Computed values

Crystal & Space group & Case & Functional & Result & experimental value \\
\hline
Mg2TiO4 & P-3m1 & - & r2SCAN & lowest optical phonon frequency at Γ (imaginary shown as negative) 94.52 cm^-1; average electronic part of the relative permittivity 3.286; long-wavelength index of refraction (isotropic average) 1.813; birefringence (ne − no) 0.064 & Mg2TiO4 (cubic, Fd-3m): refractive index = 1.959 (at 589 nm) \\
BaSb2O6 & P4/mmm & +2% biaxial strain in the (001) plane & r2SCAN & lowest optical phonon frequency at Γ (imaginary shown as negative) 118.3 cm^-1 & - \\
PF3 & Ama2 & at 1 GPa & HSE06+D3(BJ) & lowest optical phonon frequency at Γ (imaginary shown as negative) 49.55 cm^-1 & - \\
CsRhF6 & R-3 & - & r2SCAN & lowest optical phonon frequency at Γ (imaginary shown as negative) -428.0 cm^-1 & - \\